Calculated properties

Sc2InGaO6 (R3) by DFT-PBE -> calculated minimum direct band gap 3.497 eV
GeSi3O8 (C2), -1.5% uniaxial deformation along [010] by HSE06@PBE -> calculated minimum direct band gap 6.751 eV
wurtzite AgBr (P6_3mc) by DFT-r2SCAN -> calculated minimum direct band gap 1.562 eV [experiment: AgBr (phase not stated): smallest direct gap = 4.44 eV (4.2 K, exciton peak plus binding energy, optical absorption)]
4H-ZnS by HSE03 -> calculated minimum direct band gap 3.285 eV [experiment: band gap = 3.85 eV (4H)]
Sn3S5Se (P3m1), -2.25% (0001) biaxial strain by HSE06@PBE -> calculated minimum direct band gap 1.928 eV
Al6N5P (Cm), on the lattice of Ga6N5P by DFT-HSE06 -> calculated minimum direct band gap 1.258 eV
InAl2As3 (Cmc2_1) by DFT-PBEsol -> calculated minimum direct band gap 0.887 eV
Li2HfMoO6 (C2), -2.4% biaxial strain in the (010) plane by PBE0@PBE -> calculated minimum direct band gap 5.145 eV
InAlO3 (Cm), +1.6% (010) biaxial strain by DFT-PBEsol -> calculated minimum direct band gap 1.933 eV
CdHgSe2 (P3m1) by r2SCAN+SOC (remark: doubtful: the gap is so narrow that the bands may be crossed or inverted) -> calculated minimum direct band gap 0.066 eV
ScInN2 (R-3m), +2.4% biaxial strain in the (0001) plane by DFT-HSE06 -> calculated minimum direct band gap 3.303 eV
β-Si3N4 (P63/m), +2.4% biaxial strain in the (0001) plane by GFN1-xTB (tight binding) -> calculated minimum direct band gap 4.634 eV [experiment: unstrained Si3N4 (c (cubic), Fd-3m): band gap = 4.8 eV]